Compound & Symmetry & System & Theory & Result \\
\hline
Ag2ZnSiSSe3 & Cc & - & DFT-HSE06 & formation energy -0.5 eV atom⁻¹ \\
MgSc4Al5 & P4/mmm & -1.5% biaxial strain in the (001) plane & DFT-HSE06 & cell volume per atom 19 Å³ per atom \\